1. pristine Cu(111), C atom (bonded to H, 2 C and Sc; one of 10 alike) of intact adsorbed ScCp3, adsorbate coverage of 1.14 per nm²: r2SCAN on r2SCAN+rVV10 geometries (remark: partly dissociated, with a bond stretched by over 18%) C Bader charge (ground state) -0.25 e, initial-state ΔBE(C 1s) range across like atoms (max − min) 0.16 eV
2. ethylenediamine-assisted hydrolysis of the Ge–Si bond in GeH2(SiH3)-SiH3 (SiGe cluster model) in aqueous solution, 1 M etchant, +3 explicit H2O, direct reaction, no adduct formed: PBE0-D3(BJ)/SMD//B3LYP-D4 (remark: this method missed its lab check) relative Gibbs energy of the pre-reactive complex (25 °C, separated reactants as zero) 22.8 kJ/mol